Simulation summary

| Formula | Symmetry | Case | Functional | Remark | Relative enthalpy ΔH vs. the P42/nmc polymorph [meV atom⁻¹] |
|---|---|---|---|---|---|
| TiS₂ | P6₃/mmc | at 4 GPa | GFN1-xTB (tight binding) | doubtful | 151.9 |
| 1T-TiSe₂ | - | at 2 GPa | DFT-LDA | doubtful: it includes the strain energy of another functional's geometry | -349.0 |
| monoclinic ZrO2 | P21/c | at 7.5 GPa | rigid-ion Morse (force field) | doubtful | 19.47 |